Simulation summary

| Formula | Case | Method | Remark | Bader charge of C (ground state) [e] | Bader charge of C (with the core hole, counting its charge) [e] | Adsorbate's gain of Bader electrons with the core hole (which overstates the charge transfer) |
|---|---|---|---|---|---|---|
| F-covered Si(100)-p(2×1) with all dimers doubly occupied (one F per dimer Si) | C atom (in C7H5CoO2; bonded to O and Co, and to Si of the surface) of reacted CoCp(CO)2 (inserted into a surface Si-Si bond), adsorbed at an areal density of 0.85/nm² | r²SCAN on r²SCAN+rVV10 geometries | other products may be lower | -0.33 | -0.71 | 0.36 |
| α-cristobalite SiO2(101) with 4.9 single silanols per nm² | C atom (in C4H12NO3Si; bonded to 2 H, O and N) of the adsorbed product of the step O-SiMe2(NMe2)* + O3 → O-SiMe2(NMeCH2-OOOH)* (earlier: SiMe2(NMe2)2 binds at O-H and loses NMe2 as HNMe2), coverage 0.61 per nm² | r²SCAN on r²SCAN+rVV10 geometries | the product may have lower forms | 0.89 | -0.27 | 0.10 |
| Ru(0001) with one fcc-bound H atom per top-layer Ru atom | C atom (in C4H10AlO; bonded to 3 H and Al) of reacted AlMe2(OiPr) (split into C4H10AlO (on Ru) and CH4 (with H from the slab, with no bond to the surface)), adsorbed at an areal density of 0.99/nm² | r²SCAN on r²SCAN+rVV10 geometries | other products may be lower | -0.76 | -1.36 | 0.45 |
| bare AlN(10-10) | C atom (in C2H5O; bonded to 2 H, O and C) of reacted EtOH (split into C2H5O (on Al) and H (on N)), coverage 1.08 per nm² | r²SCAN on r²SCAN+rVV10 geometries | other products may be lower | 0.61 | -0.51 | 0.14 |